Simulation summary

BLYP run on indium monosulfide [Pnnm], applied [010]–[001] shear of +4.5% finished: electron effective mass m* = 0.34 m0; vs measured: unstrained InS (orthorhombic, Pnnm): electron mass = 0.4 m_e
GAM run on InAuGeSe4 [I-4] finished: electron effective mass m* = 0.10 m0
vdW-DF-C09 run on BaAl2ZrO6 (barium aluminum zirconium oxide) [P21/c], P = 5 GPa (remark: doubtful) finished: electron effective mass m* = 0.85 m0
MS0 run on Pb4GaTaO8 (lead gallium tantalum oxide) [Cmmm] finished: electron effective mass m* = 0.35 m0
LDA run on C5H6N4O [P21] finished: electron effective mass m* = 4.89 m0
SCAN+rVV10 run on Cs2NaNF6 [Fm-3m], at 6 GPa finished: electron effective mass m* = 1.49 m0
PBEsol run on Al2CuAgO4 (aluminum copper silver oxide) [P-6m2] finished: electron effective mass m* = 0.70 m0
r2SCAN+D3(BJ) run on C24H16 [P21] (remark: doubtful: the cell isn't fully relaxed) finished: electron effective mass m* = 3.73 m0
PBEsol run on In6Al3GaP10 (indium aluminum gallium phosphide) [Pm], under biaxial strain of -4.5% in the (100) plane finished: electron effective mass m* = 0.38 m0
r2SCAN run on Al7P4Sb3 [R3], -3% biaxial strain parallel to (11-20), zero out-of-plane strain finished: electron effective mass m* = 0.31 m0
GLLB-SC run on alpha-cristobalite SiO2 [P41212] finished: electron effective mass m* = 0.58 m0; vs measured: SiO2 (amorphous): electron mass = 0.5 m_e (film, tunnelling effective mass, thermally grown thin oxide, Fowler-Nordheim tunnelling)
r2SCAN run on Ba2HfZrF12 (barium hafnium zirconium fluoride) [C222], under biaxial strain of +1.5% in the (100) plane (remark: doubtful) finished: electron effective mass m* = 8.32 m0